compound, case, method, remark, optical bandgap increase with EF raised rigidly in the undoped host bands to give the same electron count [eV], rigid-band conductivity effective mass of the pure host at the same free-electron density [m0], unscreened free-carrier plasma energy from rigid filling of the undoped host's conduction bands to the same electron concentration [eV]
R3m phase of InGaZnO₄ with tungsten impurities occupying 4% of the zinc lattice sites (4.9×10²⁰ per cm³), "Ga, Zn in separate layers, ordered array of neutral dopants, undoped-host r2SCAN cell, site point group 3m, SOC off", LAK on r2SCAN geometries, the same calculation in HSE06 missed its lab check, 1.119, 0.417, 1.80